First-principles data

formula; method; work of separation per unit area [J m-2]; minimum atom–atom distance between film and substrate [Å]; interface dipole Δ [eV]
P4/nmm LaOBr(001)/Pnma CsPbBr3(010) junction; r2SCAN+rVV10; 0.273; 3.15; -0.244